r2SCAN run on tetragonal YV₂Ru₃ in P4/mmm, #123, at 3 GPa finished: computed energy band gap = 0.0 eV
RPA@r2SCAN run on L12 AgCu3 in Pm-3m (remark: doubtful: it includes the strain energy of another functional's geometry) finished: ΔHf = 0.1 eV per atom
WC run on PbCd4Se5 in I-4 (remark: doubtful: it includes the strain energy of another functional's geometry) finished: ΔHf = -0.5 eV per atom
r2SCAN+rVV10+SOC run on tetragonal CaPdGa₂Ge in I4mm, #107 finished: atomic volume = 19 A^3/atom